SrLaCoH6 (strontium lanthanum cobalt hydride) (space group F-43m), (110) slab, film thickness 7.7 Å by rMS-RPBEl -> density of states within about 0.2 eV of the Fermi level 0.194 states/eV per atom, spin polarisation near the Fermi level 96.76 %, largest spin moment on one atom 1.248 μB
Ta5Mo4Co intermetallic (space group P4/mmm), (110) slab, film thickness 9.0 Å by DFT-HSE06 -> density of states within about 0.2 eV of the Fermi level 0.622 states/eV per atom